Computed values

Task: estimate the HSE06 on r²SCAN geometries result for the recoil ejection of SiH from the surface of Si(110) with a monolayer of H in on-top sites (one per top-layer Si) (kick 50° from the outward normal at a random open azimuth to the group SiH as a whole, which has 3 Si-Si bonds to the surface and whose Si lies 1.22 Å below the highest atom, 1.25 nm² cell at 0 K) (remark: the same calculation in r2SCAN missed its lab check on differences between elements' cohesive energies).
Answer: frozen-atom removal energy (to take neutral SiH far away with every atom frozen) 7.37 eV